Calculated properties

According to r2SCAN linear response, mean field, monoclinic CsCoO2 in C2, No. 5 has a mean-field T_N from linear-response exchange constants of 706 K.
According to r2SCAN linear response, tetragonal AlV2O4 in I4_1md, No. 109 (transition: Néel) has a mean-field T_N from linear-response exchange constants of 1074 K, a Curie-Weiss temperature from linear response of -542 K, a spin-wave bandwidth (linear response) of 317 meV and a magnon velocity from linear response of 60.8 km s⁻¹.
According to r2SCAN linear response, mean field, orthorhombic SrCaCo2N2 in Pmmm, No. 47 (transition: Néel) has a mean-field T_N from linear-response exchange constants of 1356 K.
According to r2SCAN linear response, mean field, tetragonal Ca3CuO2F4 in P4/mmm, No. 123 has a mean-field T_N from linear-response exchange constants of 373 K.
According to r2SCAN linear response, mean field, Cs2MnBrCl4 in P4/mmm has a mean-field T_N from linear-response exchange constants of 247 K.
At the r2SCAN linear response level, rhombohedral chromic oxide in R32, No. 155 (transition: Néel) shows a mean-field T_N from linear-response exchange constants of 739 K, a Curie-Weiss temperature from linear response of -400 K, a spin-wave bandwidth (linear response) of 192 meV and a magnon velocity from linear response of 17.5 km s⁻¹. Experiment gives Cr2O3 (Al2O3 type, R-3c) a Curie-Weiss temperature of -485 K.
At the r2SCAN linear response, mean field level, CaOs2O6 in P-31m (transition: Néel) shows a mean-field T_N from linear-response exchange constants of 788 K.
According to r2SCAN linear response, mean field, tetragonal PdSnF6 in I4/m, No. 87 (transition: Néel) has a mean-field T_N from linear-response exchange constants of 65 K.
According to r2SCAN linear response, mean field, perovskite CaCoH3 (transition: Néel) has a mean-field T_N from linear-response exchange constants of 729 K.
At the r2SCAN linear response, mean field level, tetragonal Sr3Fe2O5Cl2 in I4/mmm, No. 139 shows a mean-field T_N from linear-response exchange constants of 1157 K.
According to r2SCAN linear response, mean field, tetragonal CCOC in I4/mmm, No. 139 has a mean-field T_N from linear-response exchange constants of 462 K.
At the r2SCAN linear response, mean field level, cubic Mg3CoO4 in Pm-3m, No. 221 (transition: Néel) shows a mean-field T_N from linear-response exchange constants of 556 K.
At the r2SCAN linear response level, monoclinic CuFe2Ge2N5 in C2, No. 5 (transition: Néel) shows a mean-field T_N from linear-response exchange constants of 1252 K, a Curie-Weiss temperature from linear response of -1147 K, a spin-wave bandwidth (linear response) of 152 meV and a magnon velocity from linear response of 49.7 km s⁻¹.
At the r2SCAN linear response level, monoclinic CuFeO(AsO4) in C2/c, No. 15 (transition: Néel) shows a mean-field T_N from linear-response exchange constants of 315 K, a Curie-Weiss temperature from linear response of -253 K and a magnon velocity from linear response of 21.3 km s⁻¹.
According to r2SCAN linear response, mean field, RbKPd2F6 in Fm-3m has a mean-field T_N from linear-response exchange constants of 1082 K.
According to r2SCAN linear response, mean field, BaFe2O4 in Pmna has a mean-field T_N from linear-response exchange constants of 1380 K.
At the r2SCAN linear response level, monoclinic cobaltic fluoride in C2/c, No. 15 shows a mean-field T_N from linear-response exchange constants of 471 K.
At the r2SCAN linear response, mean field level, tetragonal SnReF8 in P4/mmm, No. 123 (transition: Néel) shows a mean-field T_N from linear-response exchange constants of 527 K.
At the r2SCAN linear response, mean field level, beta-sodium manganese(III) oxide shows a mean-field T_N from linear-response exchange constants of 364 K.
According to r2SCAN linear response, mean field, Pd2TeO6 in P312 (transition: Néel) has a mean-field T_N from linear-response exchange constants of 143 K.
At the r2SCAN linear response, mean field level, chalcopyrite AgFeSe2 (transition: Néel) shows a mean-field T_N from linear-response exchange constants of 1136 K.
At the r2SCAN linear response, mean field level, tetragonal rubidium iron tetrafluoride in P4/mmm, No. 123 shows a mean-field T_N from linear-response exchange constants of 538 K.
At the r2SCAN linear response, mean field level, tetragonal KNiF2 in P4/mmm, No. 123 shows a mean-field T_N from linear-response exchange constants of 170 K.
At the r2SCAN linear response, mean field level, FeF3 in Pnma (transition: Néel) shows a mean-field T_N from linear-response exchange constants of 677 K.